{"compound": "KLaSiS4", "space_group": "P21/m", "system": "-1.5% uniaxial strain along [100]", "method": "DFT (PBEsol)", "E(ε) − E(0) [meV atom⁻¹]": 0.684, "σ (uniaxial, tension positive) [GPa]": -0.524}
{"compound": "3R-indium monoselenide", "system": "+3% strain along the [0001] axis, no transverse cell relaxation", "method": "PET-OMat-S+D3(BJ) (machine-learned potential)", "E(ε) − E(0) [meV atom⁻¹]": 2.258, "σ (uniaxial, tension positive) [GPa]": 0.757}